When the gas-phase reaction SiOCl⁻ → SiO⁻ + Cl is calculated with ωB97M-V//ωB97X-D3(BJ) (remark: not checked against measurements), the ΔE_diss(0 K) is 4.98 eV. We ran ωB97M-V//ωB97X-D3(BJ) on the gas-phase dissociation InMe2(nBu)⁻ → InMe2 + nBu⁻ (remark: not checked against measurements) and found that its ΔE_diss(0 K) is 2.86 eV. We ran ωB97M-V//ωB97X-D3(BJ) on the gas-phase dissociation HfCl3(OAc)⁻ → HfCl2(OAc)⁻ + Cl (remark: not checked against measurements) and found that its ΔE_diss(0 K) is 5.00 eV. When the gas-phase dissociation GaBr3(PMe3)⁺ → GaBr3 + PMe3⁺ is calculated with ωB97M-V//ωB97X-D3(BJ) (remark: not checked against measurements), the ΔE_diss(0 K) is 0.32 eV. We ran ωB97M-V//ωB97X-D3(BJ) on the gas-phase dissociation Pd(allyl)H⁺ (rearranged) → PdH⁺ + allyl (remark: not checked against measurements; unsure, as CCSD(T) disagrees) and found that its ΔE_diss(0 K) is 3.92 eV. When the dissociation of gaseous RuF2(NH2)⁺ into RuF(NH2) and F⁺ is calculated with ωB97M-V//ωB97X-D3(BJ) (remark: not checked against measurements), the ΔE_diss(0 K) is 12.46 eV. When the reaction MgCl(OH)⁺(g) → MgCl⁺(g) + OH(g) is calculated with ωB97M-V//ωB97X-D3(BJ) (remark: not checked against measurements), the ΔE_diss(0 K) is 1.57 eV. We ran ωB97M-V//ωB97X-D3(BJ) on the gas-phase dissociation AsH2(OEt)⁺ → AsH2⁺ + OEt (remark: not checked against measurements; a structure keeps a stray imaginary mode) and found that its ΔE_diss(0 K) is 3.02 eV. When the gas-phase dissociation TeMe(vinyl)⁺ → TeMe + C2H3⁺ is calculated with ωB97M-V//ωB97X-D3(BJ) (remark: not checked against measurements), the ΔE_diss(0 K) is 3.36 eV. When the gas-phase dissociation Zr(NEtMe)⁺ (rearranged) → Zr + NEtMe⁺ (rearranged) is calculated with ωB97M-V//ωB97X-D3(BJ) (remark: not checked against measurements; an atom's spin-orbit lowering may be too small), the ΔE_diss(0 K) is 2.92 eV. We ran ωB97M-V//ωB97X-D3(BJ) on the gas-phase dissociation ZrF2(NMe2)2⁻ → ZrF2(NMe2)⁻ + NMe2 (remark: not checked against measurements; the ion is at best metastable; a dipole-bound anion wouldn't show in this basis) and found that its ΔE_diss(0 K) is 3.15 eV. We ran ωB97M-V//ωB97X-D3(BJ) on the gas-phase dissociation Ir(MeCp)(CO)⁺ → Ir(CO) + MeCp⁺ (remark: not checked against measurements; a ground state's spin is unsure) and found that its ΔE_diss(0 K) is 4.47 eV. When the Ru(CO)2 + C2H4⁺ product channel in the gas-phase dissociation of Ru(C2H4)(CO)2⁺ is calculated with ωB97M-V//ωB97X-D3(BJ) (remark: not checked against measurements; unsure, as CCSD(T) disagrees), the ΔE_diss(0 K) is 4.78 eV. We ran ωB97M-V//ωB97X-D3(BJ) on the gas-phase dissociation Hacnac⁻ → CH3C(O)CHC(CH3)NH + CH3⁻ (parent molecule: 4-methylamino-3-penten-2-one) (remark: not checked against measurements; more diffuse functions might bind the anion more; the ion is at best metastable; a dipole-bound anion wouldn't show in this basis) and found that its ΔE_diss(0 K) is 2.88 eV. We ran ωB97M-V//ωB97X-D3(BJ) on the gas-phase dissociation TaO(OMe)⁻ → Ta(OMe) + O⁻ (remark: not checked against measurements) and found that its ΔE_diss(0 K) is 7.61 eV. When ZrFCl2⁻(g) → ZrCl2(g) + F⁻(g) is calculated with ωB97M-V//ωB97X-D3(BJ) (remark: not checked against measurements; a ground state's spin is unsure), the ΔE_diss(0 K) is 4.80 eV. When the gas-phase dissociation GeH2(SiH3)⁻ → GeH2⁻ + SiH3 is calculated with ωB97M-V//ωB97X-D3(BJ) (remark: not checked against measurements), the ΔE_diss(0 K) is 3.01 eV. When the BH2 + CF3⁺ product channel in the gas-phase dissociation of BH2(CF3)⁺ is calculated with ωB97M-V//ωB97X-D3(BJ) (remark: not checked against measurements), the ΔE_diss(0 K) is 1.85 eV. When the gas-phase dissociation ScCl2(OMe)⁻ → ScCl(OMe)⁻ + Cl is calculated with ωB97M-V//ωB97X-D3(BJ) (remark: not checked against measurements), the ΔE_diss(0 K) is 5.46 eV. When the gas-phase dissociation CF2=CH⁺ → C2HF⁺ + F (parent molecule: 2,2-difluorovinyl radical) is calculated with ωB97M-V//ωB97X-D3(BJ) (remark: not checked against measurements; a ground state's spin is unsure), the ΔE_diss(0 K) is 3.60 eV. We ran ωB97M-V//ωB97X-D3(BJ) on the gas-phase dissociation nBu⁻ → CH3CH2CH2CH + H⁻ (parent molecule: butyl radical) (remark: not checked against measurements; a ground state's spin is unsure; the ion is at best metastable) and found that its ΔE_diss(0 K) is 3.80 eV. When the gas-phase dissociation Co(CO)(NO)(CNMe)⁺ → Co(CO)(CNMe) + NO⁺ (CNMe: methyl isocyanide) is calculated with ωB97M-V//ωB97X-D3(BJ) (remark: not checked against measurements; the double hybrid and the other functionals disagree; spin-contaminated), the ΔE_diss(0 K) is 4.50 eV. We ran ωB97M-V//ωB97X-D3(BJ) on the gas-phase dissociation CF3CH2OCF2CHF2⁺ → CHF2CFOCH2CF3⁺ + F (parent molecule: 1,1,2,2-tetrafluoroethyl 2,2,2-trifluoroethyl ether) (remark: not checked against measurements) and found that its ΔE_diss(0 K) is 1.69 eV. We ran ωB97M-V//ωB97X-D3(BJ) on the gas-phase dissociation WOCl4(OMe2)⁺ → WOCl4⁺ + Me2O (remark: not checked against measurements) and found that its ΔE_diss(0 K) is 1.34 eV. When the gas-phase dissociation SnHMe3⁺ → SnMe3⁺ + H is calculated with ωB97M-V//ωB97X-D3(BJ) (remark: not checked against measurements), the ΔE_diss(0 K) is 0.68 eV. When the dissociation of gaseous CH3Br⁺ into CH3 and Br⁺ is calculated with ωB97M-V//ωB97X-D3(BJ) (remark: not checked against measurements), the ΔE_diss(0 K) is 4.32 eV. When the gas-phase dissociation C2H3⁻ → CH2C + H⁻ (parent molecule: vinyl radical) is calculated with ωB97M-V//ωB97X-D3(BJ) (remark: not checked against measurements), the ΔE_diss(0 K) is 3.18 eV. We ran ωB97M-V//ωB97X-D3(BJ) on the gas-phase dissociation Mo(NCMe)2⁺ → Mo(NCMe) + MeCN⁺ (NCMe: acetonitrile) (remark: not checked against measurements) and found that its ΔE_diss(0 K) is 8.46 eV. When gas-phase fragmentation of the NiF(OH)⁻ anion to NiF⁻ and neutral OH is calculated with ωB97M-V//ωB97X-D3(BJ) (remark: not checked against measurements; a ground state's spin is unsure; an electronic state is unsure), the ΔE_diss(0 K) is 4.49 eV. We ran ωB97M-V//ωB97X-D3(BJ) on the fragmentation [InH]⁺ → [In]⁺ + H (gas phase) (remark: not checked against measurements) and found that its ΔE_diss(0 K) is 0.22 eV. We ran ωB97M-V//ωB97X-D3(BJ) on the reaction Co(CO)2(NO)(NH3)⁺(g) → Co(CO)2(NO)⁺(g) + NH3(g) (remark: not checked against measurements; spin-contaminated) and found that its ΔE_diss(0 K) is 1.57 eV. When the gas-phase dissociation Ni(CO)2(py)⁺ → Ni(CO)(py) + CO⁺ (py: pyridine) is calculated with ωB97M-V//ωB97X-D3(BJ) (remark: not checked against measurements; the double hybrid and the other functionals disagree), the ΔE_diss(0 K) is 9.21 eV.